CsTmO2 in R-3m
functional: DFT-r2SCAN
net spin moment: 0.5 μB/atom